Calculated properties

P4/nmm BaHCl(101) on I41/amd BaCu2O2(112) by r2SCAN+rVV10 with HSE06 band edges => barrier height for holes going from BaHCl to BaCu2O2 -1.29 eV, barrier height for electrons going from BaCu2O2 to BaHCl 0.558 eV
Sc2C(01-11) [P-3m1] on a ZrN(100) [Fm-3m] substrate by r2SCAN+rVV10 => work of separation per unit area 3.08 J m-2, minimum interfacial distance 2.16 angstrom, contact potential difference Φ(Sc2C) − Φ(ZrN) 0.970 eV
CaSO4(010) [Cmcm] grown on BiVO4(010) [C2/c] by r2SCAN+rVV10 with HSE06 band edges => barrier height for holes going from CaSO4 to BiVO4 -0.719 eV, barrier height for electrons going from BiVO4 to CaSO4 4.36 eV
1L GaSe/Cd(0001) by r2SCAN+rVV10 with HSE06 band edges (remark: this method failed a lab check: a barrier's change between two contacts, against spectra) => n-type Schottky barrier height 0.504 eV, p-type Schottky barrier height 2.48 eV
Pt(111) [Fm-3m]/SiO2(001) [I-42d], coincidence cell 4 by r2SCAN+rVV10 with HSE06 band edges (remark: this method failed a lab check: a barrier's change between two metals on one substrate) => n-type Schottky barrier height 4.17 eV, p-type Schottky barrier height 3.66 eV; vs experiment: Pt on SiO2 (amorphous): Schottky barrier for electrons = 4.3 eV (film, 300 K, photoelectric threshold, metal into oxide, internal photoemission)
Be(0001) [P6_3/mmc] on a NiSi(111) [Pnma] substrate, coincidence cell 2 by r2SCAN+rVV10 => work of separation per unit area 3.17 J m-2, minimum interfacial distance 2.03 angstrom, contact potential difference Φ(Be) − Φ(NiSi) 0.922 eV
B13C2(01-15) [R-3m] on an Ir3Si(101) [I4/mcm] substrate by r2SCAN+rVV10 => work of separation per unit area 4.01 J m-2, minimum interfacial distance 1.93 angstrom, contact potential difference Φ(B13C2) − Φ(Ir3Si) -0.735 eV
I4/mmm Pt2Si(112) on F-43m SiGe(110) by r2SCAN+rVV10 (remark: this method failed a lab check: work of separation) => work of separation per unit area 2.76 J m-2